Computed values

Formula	Symmetry	System	lab value	Functional	Remark	Result
AuAlSe2 (gold aluminum selenide)	C2/c	-	-	HSE06	-	calculated band gap 1.56 eV
white tin (elemental tin)	-	uniaxially strained by +3% along [110]	unstrained Sn (I41/amd): band gap 0 eV (a metal, no gap)	HISS+SOC	-	calculated band gap 0.00 eV
BaRuIrGe2	I-4m2	-	-	PBEsol	-	basal-plane ρλ 30.11 10⁻¹⁶ Ω m²; bulk resistivity × MFP, c direction 12.43 10⁻¹⁶ Ω m²; Poisson's ratio (Hill) 0.217; longitudinal wave speed cL in a polycrystal 4.053 km s⁻¹; polycrystalline transverse sound velocity 2.437 km s⁻¹; Debye temperature (elastic) 294.9 K
Ti2Re	P-3m1	-	-	PBEsol	-	density of states within about 0.2 eV of the Fermi energy 1.040 states/eV per atom; average Fermi velocity 2.960 10⁵ m/s; polarization-averaged intraband plasma energy 4.540 eV; unscreened plasma energy in the basal plane 3.856 eV; ħω_p,c 5.665 eV; (ρλ)_avg over directions 9.547 10⁻¹⁶ Ω m²
GaAl3Sb4	Cm	-	-	PET-OMAD-S (machine-learned potential)	without LO-TO splitting	highest phonon wavenumber at q = 0 (without LO–TO splitting) 324 cm-1
SnHfO4	Pmmm	on the lattice of SnGeO4	-	HISS	-	softest optical mode frequency at q = 0 (negative if unstable) -168.1 cm-1
NaFeO6Cl	P312	-	-	PBE0	-	calculated band gap 3.76 eV
YSc3P4 (yttrium scandium phosphide)	Pm-3m	-	-	vdW-DF3-opt1	-	GH 65.62 GPa; isotropic Young's modulus in the Voigt–Reuss–Hill (VRH) scheme 161.2 GPa; ΔH_mix relative to ScP (Fm-3m) and YP (Fm-3m) 42.16 meV/atom; Poisson's ratio (Hill) 0.228; longitudinal wave speed cL in a polycrystal 7.066 km s⁻¹; polycrystalline transverse sound velocity 4.192 km s⁻¹
Pt10PbGe	P-1	-	-	PBEsol	-	cell volume per atom 15.8 Å^3/atom
ScGaCO	R-3m	-	-	HSE06	-	softest optical mode frequency at q = 0 (negative if unstable) 109.6 cm-1
B20 PtAl	P213	+0.75% shear strain between [110] and [001]	-	SevenNet-0 (machine-learned potential)	-	energy relative to the unstrained structure 0.089 meV/atom; shear stress component 0.254 GPa
Rh-Cu-Al compound RhCuAl6	Cmmm	-	-	TASK	-	density of states within about 0.2 eV of the Fermi energy 0.351 states/eV per atom
BaSrAlGa3O8	P3	-	-	rMS-RPBEl	-	cell volume per atom 14.9 Å^3/atom
Mg2ZnCdSe4 (magnesium zinc cadmium selenide)	I-4	-	-	vdW-DF-C09	-	hole effective mass mh* harmonically averaged over directions 0.364 m0; GH 15.27 GPa; isotropic Young's modulus in the Voigt–Reuss–Hill (VRH) scheme 41.51 GPa; C11 60.66 GPa; C12 42.50 GPa
In3B2P4Sb	R3m	-	-	SCAN+rVV10	-	density of states within about 0.2 eV of the Fermi energy 0.212 states/eV per atom
GaB2As2Sb	P3m1	-	-	TASK	-	me* 0.15 m0
RbInGeBr6	P312	-	-	PET-OMat-S (machine-learned potential)	-	compression modulus 11 GPa
Ti6O (titanium oxide)	P-31m	uniaxially strained by +3.6% along [0001]	-	PBEsol	-	density of states within about 0.2 eV of the Fermi energy 0.832 states/eV per atom; energy relative to the unstrained structure 13.69 meV/atom; applied uniaxial stress (σ > 0 for tension) 7.905 GPa
MgAg2SiTe4	I-42m	-	-	PBEsol	-	Debye temperature (elastic) 173.8 K
TiGeN2O	Cc	-	-	r2SCAN	-	calculated band gap 2.97 eV
MgSc3O	Pmmm	-	-	HSE06	without LO-TO splitting	highest phonon wavenumber at q = 0 (without LO–TO splitting) 453 cm-1
BaMgPF	P4/nmm	with the lattice vectors of BaMgAsF	-	LDA	-	calculated minimum direct band gap 1.650 eV
CsNa2CuS2 (cesium sodium copper sulfide)	I4/mmm	-	-	GW (G0W0@r²SCAN)	-	calculated band gap 3.68 eV
Au-Ag-Zn compound AuAg2Zn	P4/mmm	with the lattice vectors of AuCu2Zn	-	optB88-vdW	-	softest optical mode frequency at q = 0 (negative if unstable) 130.0 cm-1
LiLuC2O6	R-3	-	-	MACE-MPA-0 (machine-learned potential)	-	cell volume per atom 10.7 Å^3/atom
Cd2HgZnS4	R3m	-	-	LAK	doubtful: it includes the strain energy of another functional's geometry	formation enthalpy -0.73 eV per atom
Ba-Cu-Ag compound BaCuAg	Amm2	-	-	HSEsol	-	cell volume per atom 26.8 Å^3/atom
tetragonal barium titanium oxide	-	-	smallest direct gap 3.05 eV (tetragonal, single crystal, 298 K, from k^2 extrapolation, optical absorption edge)	HISS+SOC	-	calculated minimum direct band gap 4.438 eV
Mo2TiSi3 (molybdenum titanium silicide)	Amm2	+1.5% strain along [010], no Poisson relaxation	-	MACE-MPA-0 (machine-learned potential)	without LO-TO splitting	highest phonon wavenumber at q = 0 (without LO–TO splitting) 350 cm-1
In3GaAs3Sb	Pm	uniaxially strained by -0.75% along [001]	-	LDA	-	calculated band gap 0.00 eV
Ca3PbTe2Br4	Pm	-	-	r²SCAN+rVV10	-	average distance between Pb and its 6 nearest neighbours 3.139 angstrom; average distance between Ca and its 6 nearest neighbours 3.043 angstrom
LiCuSc2Se4 (lithium copper scandium selenide)	I-42m	under +1.8% shear between [100] and [001]	-	r2SCAN	-	calculated minimum direct band gap 1.762 eV